Simulation summary

[DFT-r2SCAN] orthorhombic Mo3Y2O12 (space group Pbcn, #60): formation enthalpy = -2.72 eV/atom
[r2SCAN+rVV10] Tl2Sn2Te3 (space group R-3m): formation enthalpy = -0.29 eV/atom
[HSE06+D3] ScClF2 (space group Pmmn, #59): formation enthalpy = -3.54 eV/atom
[r2SCAN+U] Ga3CuO6 (space group Cm, #8): formation enthalpy = -1.73 eV/atom
[DFT-r2SCAN] Al6Cu7Rh (space group R3m, #160): formation enthalpy = -0.35 eV/atom
[DFT-r2SCAN] Th3Y4NaAs6Te2 (space group R-3m, #166): formation enthalpy = -1.67 eV/atom
[r2SCAN+rVV10] V5PtF24 (space group P-1, #2): formation enthalpy = -2.84 eV/atom
[DFT-r2SCAN] ZrPbCa2O6 (space group P-1, #2): formation enthalpy = -2.75 eV/atom
[DFT-r2SCAN] Re5WZr3 (space group Cmcm, #63): formation enthalpy = -0.37 eV/atom
[r2SCAN+U] CuMn2AlO6 (space group C2/c): formation enthalpy = -2.01 eV/atom
[r2SCAN+rVV10] Ti4Ge4Sb3Te (space group P4/nmm, #129): formation enthalpy = -0.52 eV/atom
[DFT-HSE06] FeMg2BiO6 (space group R3, #146): formation enthalpy = -1.81 eV/atom
[r2SCAN+rVV10] Cu6Ni30Ta6KTe6 (space group Cmmm, #65): formation enthalpy = -0.25 eV/atom
[r2SCANh] body-centered cubic Ag3PO4: formation enthalpy = -1.25 eV/atom; vs lab value: formation enthalpy = -988.31 kJ/mol, or -1.2804 eV/atom
[DFT-r2SCAN] PuOTe (space group P4/nmm): formation enthalpy = -2.42 eV/atom
[DFT-r2SCAN] InCuTlLiS4 (space group I-4, #82): formation enthalpy = -0.71 eV/atom
[DFT-r2SCAN] IrVSi (space group F-43m, #216): formation enthalpy = -0.74 eV/atom
[DFT-r2SCAN] Mg2Cu8GdKSi4Te4Se12 (space group Pm, #6): formation enthalpy = -0.57 eV/atom
[DFT-r2SCAN] IrSi2 (space group Cmce, #64): formation enthalpy = -0.52 eV/atom
[DFT-r2SCAN] Zr2Hf5CsN8 (space group R-3m, #166): formation enthalpy = -1.74 eV/atom
[DFT-r2SCAN] V2ScO4 (space group Cmmm, #65): formation enthalpy = -2.79 eV/atom
[DFT-r2SCAN] TaTi3C4 (space group C2/m, #12): formation enthalpy = -0.96 eV/atom
[DFT-r2SCAN] Pt3TlO4 (space group Fm-3m, #225): formation enthalpy = -0.68 eV/atom
[DFT-r2SCAN] Co11Ce3B4 (space group P6/mmm, #191): formation enthalpy = -0.27 eV/atom
[DFT-r2SCAN] BP (space group P63mc): formation enthalpy = -0.48 eV/atom; vs lab value: BP (cubic, F-43m): formation enthalpy = -27.6 kcal/mol (298 K)
[r2SCAN+rVV10] Ca4Li4Sb3As (space group Pm, #6): formation enthalpy = -1.13 eV/atom
[DFT-r2SCAN] GaMo3Si5 (space group Fdd2, #43): formation enthalpy = -0.36 eV/atom
[r2SCAN+U] Fe6Mn6Zn11O32 (space group R32, #155): formation enthalpy = -1.77 eV/atom
[r2SCAN+rVV10] AlZnLiS3 (space group Cmc21, #36): formation enthalpy = -1.28 eV/atom
[DFT-r2SCAN] InNi4Nd4 (space group Immm, #71): formation enthalpy = -0.37 eV/atom
[DFT-r2SCAN] Rh2Lu2CaGeSi2 (space group Cmc21, #36): formation enthalpy = -0.98 eV/atom
[r2SCAN+rVV10] AlLiGeSe4 (space group I-4, #82): formation enthalpy = -0.83 eV/atom